Calculated properties

Q: What does GGA-PBEsol give for a neutral vacancy on the N sublattice (VN) (next to 3 Ge) in ordered Ge$_{2.5}$Si$_{0.5}$N$_4$ (I-4, No. 82) (28-atom cell)?
A: The mean outward shift of the defect site's first shell of neighbours is -0.124 Å and the largest shift of a host atom is 0.216 Å.